Computed values

When sulfur on the arsenic site (site 1 of 2) in CaAsSe3 (P1) (substituted fraction x = 1/6) is calculated with PET-OMat-S (machine-learned potential), the substitution energy is 0.98 eV.
We ran HSE06 on antimony on the silver site in Ag2HgSnSe4 (Pmn21) (substituted fraction x = 1/8) (remark: doubtful: it includes the strain energy of another functional's geometry) and found that its substitution energy is 1.64 eV.
When germanium on the tin site (12-fold site) in Mn3Sn2Se2 (R-3m) (substituted fraction x = 1/8) is calculated with PBEsol, the substitution energy is 0.54 eV.
We ran r2SCAN on Co substituting for Cu in Ag2CuSnSe4 (I-4) (1 in 4) and found that its substitution energy is -0.34 eV.
When zirconium on the yttrium site in Y2AuIn8 (Cmmm) (substituted fraction x = 1/6) is calculated with PBEsol (remark: doubtful), the substitution energy is 1.22 eV.
When nickel on the platinum site in Pt3In8Ga (Pm-3m) (substituted fraction x = 1/6) is calculated with r2SCAN, the substitution energy is 1.32 eV.
When tantalum on the molybdenum site (site 1 of 2) in Mo2RhCo5 (Amm2) (substituted fraction x = 1/8) is calculated with PBEsol, the substitution energy is -0.83 eV.
We ran HSE06 on gold on the tantalum site (site 1 of 3) in pentatantalum trisilicide (Fmmm) (substituted fraction x = 1/20) and found that its substitution energy is 2.78 eV.
We ran TM on As substituting for Te (site 2 of 2) in Pt3Se4Te2 (R3) (1 in 8) (remark: doubtful: it includes the strain energy of another functional's geometry) and found that its substitution energy is 0.12 eV.
We ran r2SCAN on Cu substituting for Zn in Cd3ZnS3Se (Cm) (1 in 4) and found that its substitution energy is 1.93 eV.
When tellurium on the antimony site (site 3 of 4) in ordered Ga0.2Al0.8As0.2Sb0.8 (R3m) (substituted fraction x = 1/28) is calculated with r2SCAN+SOC (remark: doubtful: it includes the strain energy of another functional's geometry), the substitution energy is -0.02 eV.
When germanium on the aluminum site in LaYGaAl (F-43m) (substituted fraction x = 1/16) is calculated with r2SCAN, the substitution energy is -0.76 eV.
When Sb substituting for As in AsP3 (Cm) (1 in 12) is calculated with r2SCAN+D3(BJ), the substitution energy is 0.32 eV.
When scandium on the titanium site (site 1 of 3) in ordered Hf0.5Ti1.5CAs (P3m1) (substituted fraction x = 1/12) is calculated with PBEsol, the substitution energy is 0.32 eV.
We ran BLYP on germanium on the silicon site in zinc silicate-V (Imma) (substituted fraction x = 1/4) (remark: doubtful: it includes the strain energy of another functional's geometry) and found that its substitution energy is 3.37 eV.
When titanium on the aluminum site in magnesium aluminate spinel (substituted fraction x = 1/16) is calculated with HSE06 (remark: doubtful: it includes the strain energy of another functional's geometry), the substitution energy is 0.86 eV.
When selenium on the sulfur site in KNaS (Pnma) (substituted fraction x = 1/8) is calculated with r2SCAN+rVV10, the substitution energy is 0.13 eV.
When antimony on the hafnium site in rock-salt hafnium nitride (Fm-3m) (substituted fraction x = 1/27) is calculated with vdW-DF-C09 (remark: doubtful: it includes the strain energy of another functional's geometry), the substitution energy is 7.59 eV.
We ran HSE06 on sulfur on the selenium site in Cs2Li2ZrSe4 (C222) (substituted fraction x = 1/16) and found that its substitution energy is -0.16 eV.
When bismuth on the antimony site in Zr5FeSb3 (P63/mcm) (substituted fraction x = 1/12) is calculated with PET-OMat-S (machine-learned potential), the substitution energy is 0.88 eV.
We ran HSE06 on Ga substituting for W in SrWO4 (C2/c) (1 in 4) (remark: doubtful: it includes the strain energy of another functional's geometry) and found that its substitution energy is 9.00 eV.
We ran PBEsol on cadmium on the magnesium site (3-fold site) in Ca3Mg7Zn4 (C2/m) (substituted fraction x = 1/21) and found that its substitution energy is -0.29 eV.
We ran OFR2 on barium on the strontium site in Sr2PdCuAs2 (P-6m2) (substituted fraction x = 1/8) (remark: doubtful: it includes the strain energy of another functional's geometry) and found that its substitution energy is 0.13 eV.
When P substituting for O (site 1 of 3) in Ba2Hf3O8 (C2/m) (1 in 16) is calculated with MACE-MPA-0 (machine-learned potential), the substitution energy is 5.84 eV.